[transition-state theory on rev-vdW-DF2//r2SCAN+rVV10] uncovered Cu(111) surface, reaction AlMe2* → AlMe* + Me* (further dissociation; following AlMe3 → AlMe2* + Me*; the grafted Al is bonded to three Cu of the surface), 0.88 nm² simulation cell (remark: not checked against measurements): log10(k/s⁻¹) at 100 °C = 3.9, log10(k/s⁻¹) at 200 °C = 5.5, log10(k/s⁻¹) at 300 °C = 6.6, log10(k/s⁻¹) at 400 °C = 7.4
[binary-encounter-Bethe (BEB) theory on G0W0 levels//ωB97X-D3(BJ)] gaseous TaOI2, name: diiodooxotantalum (remark: not checked against measurements): peak electron-impact total ionization cross section (TICS) = 16.7 Å², energy of the electron-impact ionisation cross-section maximum = 61 eV
[PBEsol on r2SCAN geometries] Ti2CN (I41/amd), Li migration by the interstitial mechanism, an ordered alloy (remark: not checked against measurements): migration energy along [100] = 1.49 eV, 3D migration barrier = 1.58 eV, dissolution energy of Li at the rate-limiting saddle point (reference: bulk lithium) = 5.53 eV
[RPBE//r2SCAN+rVV10] F-covered Rh(111) (1.0 F atoms per nm² on the terrace), etch step *RhF3 + *F → RhF4(g) (the Rh is an adatom, and takes F from the terrace), in-plane supercell area: 0.99 nm2 (remark: not checked against measurements; its electronic state is in doubt; r2SCAN+rVV10's magnetism here may be an artefact; the initial surface has a lower form; the open-shell product is less sure): ΔE_rxn including desorption of the products = 2.25 eV
[RPBE ΔSCF on r2SCAN+rVV10 geometries] adsorbate-free cubic-phase TaN(100) with structural distortion, C atom (bonded to 3 H and Al) of intact adsorbed AlMe2Cl, surface coverage 0.65 nm⁻² (remark: its lab check passed, but had no case like this; the thin slab distorts; the surface is metastable, as it has a lower form; the slab is probably too thin, so it may be 0.4 eV off; the hole is probably overscreened in this small cell): C 1s core-level binding energy (CLBE, Fermi-level reference, aligned to one measured peak) = 284.63 eV
[optB86b-vdW on r2SCAN geometries] Ta₄N₅ (I4/m), titanium diffusing interstitially (remark: not checked against measurements): migration energy along [001] = 5.23 eV, upper-bound activation energy for migration in three dimensions = 5.45 eV, dissolution energy of Ti at the rate-limiting saddle point (reference: bulk titanium) = 3.86 eV
[HSE06 ΔSCF on r2SCAN+rVV10 geometries] H:Si₀.₅Ge₀.₅(100)-(2×1) with both atoms of every dimer singly H-terminated, C atom (in C2H5Zn; bonded to 2 H, C and Zn) of the adsorbed product of the step Si-H* + ZnEt2 → Si-ZnEt* + C2H6, surface coverage 0.82 nm⁻² (remark: not checked against measurements; one random arrangement of the alloy; the product may have lower forms): C 1s BE shift from C bonded to 2 H, C and Zn in gaseous ZnEt2 = -1.09 eV
[LC-ωPBE-D3(BJ)/SMD//B3LYP-D4] aqueous-phase Si–C bond cleavage by H2O in a SiF₃-CH₃ cluster model of low-k organosilicate glass, in neat water with 6 additional explicit waters, associative route (remark: this method missed its lab check; in ωB97M-V/SMD it lies below a neighboring minimum, so is no barrier from that side): ΔG‡ of TS2 (2 H transfers) measured from the separated reactants at 25 °C = 26.2 kJ mol⁻¹
[HISS] an O vacancy with added NH near the interface of amorphous Al2O3 on β-Ga2O3(-201), 1.1 Å into the β-Ga2O3 from interface 1 (remark: one site in one model; the passivant doesn't stay bonded at the defect; includes a wider rearrangement of the stack; the same calculation in HSE06 missed its lab check): ε(+2/0) above the β-Ga₂O₃ valence band maximum = 2.31 eV
[HSE06 on r2SCAN geometries] MgZnO₂ (Pmc21) with 12.5% of the Zn sites occupied by Ge (2.6×10²¹ cm⁻³), ordered alloy host, neutral periodic dopants, undoped r2SCAN lattice kept, Wyckoff site symmetry m, no SOC (remark: not checked against measurements; the host is distorted throughout the cell; another form is close in energy, and other methods may prefer it): ΔE_VBM (doped minus undoped, host cores aligned) = -0.056 eV, valence-band-edge spectral weight after doping = 70 %, Ge contribution to the valence band maximum = 0.1 %
[PBEsol on rescaled r2SCAN geometries] Nb₄N₃ (I4/mmm), Cl bound to the Nb vacancy, energetically most favorable Nb site, Cl adjacent to 5 Nb and 8 N, including the cost of creating the vacancy, relative to gas-phase Cl₂ and elemental Nb (remark: not checked against measurements): solution energy E_sol excluding zero-point energy = 1.87 eV, impurity solution energy after r2SCAN zero-point correction = 1.91 eV
[HSE06 on r2SCAN geometries] amorphous In-Ga-Zn-O (In:Ga:Zn = 1:4:1), O atom (bonded to 1 In and 2 Ga; 2.87 Å from the defect) at an O vacancy holding one H (charge +1; as H on metal; the missing O was bonded to 1 In, 2 Ga and 1 Zn; nearest metals Ga at 1.8 Å, Zn at 2.1 Å, Ga at 2.3 Å, In at 2.4 Å and Ga at 3.5 Å) (remark: such values missed their lab check; a learned potential made the glass): C_Q(¹⁷O) = 5.96 MHz
[r2SCAN with a full core hole] amorphous In-Ga-O with In:Ga = 3:1, O atom (neighbours Ga at 1.91 Å (which has 4 O), Ga at 2.06 Å (5 O), In at 2.24 Å (6 O), In at 2.30 Å (5 O); 2.44 Å from the defect) at an O vacancy (charge 0; the missing O was bonded to 2 In and 1 Ga; nearest metals In at 1.9 Å, In at 2.1 Å, Ga at 2.1 Å, In at 3.4 Å and In at 3.5 Å), broadening of 1 eV, energy axis shifted so the ZnO peak matches experiment (remark: such values missed their lab check; a learned potential made the glass; it may ionize in a larger cell): oxygen K-edge absorption peak energy (5th of 5 peaks) = 546.6 eV
[RPBE + transition-state theory with r2SCAN vibrations] Si surface vacancy on MoSi₂(112) (C11b, Si-terminated), most stable of the surface-atom displacements tried in the original surface cell (remark: the same calculation in r2SCAN missed its lab check on pure metals' adatoms; may depend on the cell's size; this form of the face wouldn't be stable in equilibrium): base-10 logarithm of the defect diffusion coefficient (cm²/s) across [111̄] at 300 °C = -4.3
[RPBE//rev-vdW-DF2] reaction Hf(NH2)CpCl* + H* → Hf(NH2)(Cp)* + HCl* on Hf/N-terminated HfN(100) (remark: freeing the products takes more than this barrier; probably too high; only an estimate, as no saddle converged; a reactant or product has no intact minimum): activation barrier from reactants adsorbed at infinite separation = 2.84 eV
[LAK with a full core hole on r2SCAN geometries] amorphous In-Ga-Zn oxide (In:Ga:Zn = 5:1:6), O atom (neighbours Ga at 2.00 Å (which has 5 O), Zn at 2.01 Å (4 O), In at 2.06 Å (4 O), Zn at 2.06 Å (4 O); 1.72 Å from the defect) at an O vacancy (charge +2; the missing O was bonded to 2 In and 2 Zn; nearest metals Zn at 2.2 Å, In at 2.2 Å, Zn at 2.6 Å, In at 2.6 Å and Ga at 3.3 Å) (remark: such values missed their lab check; a learned potential made the glass): ΔE_onset (O K-edge XAS, relative to the same atom without the defect) = -0.75 eV, shift in the center of gravity of the O K-edge absorption relative to the same atom without the defect = -0.66 eV
[r²SCAN] non-crystalline In₂O₃, In atom (neighbours O at 2.06, 2.12, 2.19, 2.20 and 2.20 Å; nearest metal In at 3.24 Å), quenched structure 6, no defects (remark: not checked against measurements; a learned potential made the glass): initial-state contribution to the In 1s binding energy shift from the average over In atoms in the defect-free film = 0.19 eV
[PBEsol ΔSCF on r2SCAN geometries] quartz (silicon dioxide) (P3₂21), gallium replacing silicon neighboring a potassium interstitial defect (Ga_Si–Kᵢ), charge 0, atom: K with 8 O at 2.38 to 3.09 Å, 1 Ga at 2.98 Å and 1 Si at 2.98 Å, part of the defect (remark: such values missed their lab check, which had only other elements): ΔE_B(K 2p) relative to K_i (q = +1) = -1.06 eV
[DD-r2SCAN] monoclinic zirconium dioxide, cadmium replacing zirconium (Cd_Zr), spin-polarized, total moment 1 μB at charge state +1 and 0 μB at charge state 0 (remark: the same atoms are lower as another defect; such values missed their lab check): emission FWHM at 0 K for electron capture in charge state +1 = 0.58 eV
[DD-r2SCAN] gallium(III) phosphide, hafnium replacing gallium (Hf_Ga), spin-polarized, total moment 0 μB at charge state +1 and 1 μB at charge state 0 (remark: such values missed their lab check): vertical transition energy for radiative electron capture, initial charge state +1 = 0.71 eV, vertical absorption energy for exciting an electron from the defect at charge 0 to the conduction band = 0.89 eV, vertical emission energy for radiative capture of a hole by the defect in charge state 0 = 1.46 eV, vertical hole photoionization energy of the defect in charge state +1 = 1.65 eV
[PBEsol ΔSCF on r2SCAN geometries] cuprite copper(I) oxide, magnesium replacing copper neighboring sodium replacing copper (Mg_Cu–Na_Cu), charge +1, atom: Cu with 2 O at 1.98 to 1.99 Å, 1 Cu at 2.37 Å and 1 Na at 2.57 Å, 2.6 Å from the defect (remark: such values missed their lab check, which had only other elements): Cu 2p core-level shift relative to the perfect crystal = 0.27 eV
[r2SCAN ΔSCF on r2SCAN+rVV10 geometries] bare (001) surface of monoclinic HfO₂, P atom (bonded to 3 H, and to Hf of the surface) of intact adsorbed PH3, surface coverage 0.95 nm⁻² (remark: not checked against measurements; the surface is metastable, as it has a lower form): P 2p3/2 CLS relative to P coordinated to 3 H in an isolated PH₃ molecule = -0.03 eV, P 2p3/2 CLS in the initial-state approximation, relative to P bonded to 3 H in an isolated PH₃ molecule = 1.69 eV, final-state effect on the P 2p3/2 core-electron binding energy shift from P bonded to 3 H in gaseous PH₃ = -1.72 eV
[r²SCAN] amorphous In-Ga-Zn-O (In:Ga:Zn = 2:3:1), Zn atom (bonded to 4 O; 2.91 Å from the defect) at an O vacancy holding one H (charge -1; as H on metal; the missing O was bonded to 2 In and 1 Ga; nearest metals In at 1.6 Å, Ga at 2.4 Å, In at 2.4 Å, Ga at 2.8 Å and Zn at 3.1 Å) (remark: such values missed their lab check; a learned potential made the glass; metals trap two of the electrons, and in HSE06 such forms are almost never as stable as charge +1): ⁶⁷Zn quadrupolar coupling constant C_Q = 11.3 MHz, EFG tensor asymmetry = 0.28
[r²SCAN] polar orthorhombic Hf₀.₅Zr₀.₅O₂ with both Si substitution (3.12% of cation sites) and uncompensated O-site vacancies (3.12% of O sites), zero pressure, single Zr₁₆Hf₁₅SiO₆₂ SQS realization, uniform (no nucleation or domain walls) switching via Pbcm with through-plane O displacement past the cations (remark: the same calculation in r2SCAN+rVV10 missed its lab check; real films switch at far lower fields): E_c (intrinsic, max. path slope, forward) = 17.1 MV/cm, intrinsic E_c from the steepest slope of the path (backward) = 13.3 MV/cm
[ωB97M-V/SMD//B3LYP-D4] TS3, acid (H₃O⁺) hydrolysis of the Si-N bond of SiF₃-NHSiF₃ (SiN_x cluster), aq., 3 further explicit waters, etchant at 1 mol/L, associative path; at this point: H transfer: Wiberg bond order (WBO) of the silicon–nitrogen bond to the leaving group = 0.55, IAO atomic charge at the Si centre = 2.02 e, net atomic charge of the leaving N from IAO population analysis = -1.09 e
[r2SCAN+rVV10] glassy Na₂Si₂O₅, reaction Na-O + NH3 → Na-NH2 + H-O of one molecule with one Na-O bond, one representative site: d(Na–O) = 2.24 Å, attacked Na neighbors 5 O, leaving O neighbors 1 Si + 3 Na, ∠Na–O–X = 86°, 116°, 120° from this bond (remark: a learned potential made the glass; the attacked bond doesn't fully break; a higher saddle may lie on the way): calculated band gap E_g at Γ for the transition structure = 3.05 eV
[optB86b-vdW on r2SCAN geometries] molybdenum phosphide (P6̄m2), germanium interstitial defect (Geᵢ) (remark: not checked against measurements; it pushes an atom of P off its site): heat of solution of Ge from bulk germanium = 5.72 eV
[ωB97X-D3(BJ)] the gas-phase ligand exchange Sn(CH3)4 + BH3 → SnH(CH3)3 + BH2CH3: entropy of reaction at 298 K and 1 bar = 27.9 J/(mol K), ΔZPE of reaction = 1.8 kJ mol⁻¹
[r2SCAN+rVV10] bulk α-PbO2-type (Pbcn) GeO2 (remark: not checked against measurements): volume per cation = 27.35 Å³, energy relative to bulk rutile (P42/mnm) = 99.7 meV per cation
[HSE06 at r2SCAN's lattice] cubic boron nitride, oxygen replacing nitrogen neighboring sulfur replacing nitrogen (O_N–S_N), charge state 0, Cs symmetry: mean separation of the defect's oxygen atom from 2 neighbouring boron atoms = 1.459 Å
[r2SCAN with semicore states] amorphous In-Zn-O with In:Zn = 2:1, In atom (bonded to 5 O at 2.10 to 2.16 Å), quenched structure 4, no defects (remark: such values missed their lab check, which had only other elements; a learned potential made the glass): QCC C_Q for In-115 = 163 MHz
[PBEsol on HSE06 geometries] hafnium orthosilicate (I4₁/amd), copper replacing hafnium (Cu_Hf), charge 0, spin 3/2, about Cs symmetry, nucleus: Si with 4 O at 1.57 to 1.67 Å, 3.49 Å from the atom with the most spin (remark: a lower, rearranged state exists; the ground state is unsure; the isotropic part lacks core polarization): A_iso(²⁹Si) = 8.14 MHz, anisotropic ²⁹Si hyperfine constant b (A∥ = a + 2b) = -0.16 MHz